Calculated properties

## CdMgS2 (No. 115), bands: hse06, direction: fastest, kelvin: 300, field: 100, length: 50
ensemble Monte Carlo (on r²SCAN's valleys corrected by HSE06) results
average electron velocity over the first 50 nm at 100 kV/cm: 1.61 10⁷ cm/s
electron mobility parallel to the electric field (Monte Carlo): 300 cm² V⁻¹ s⁻¹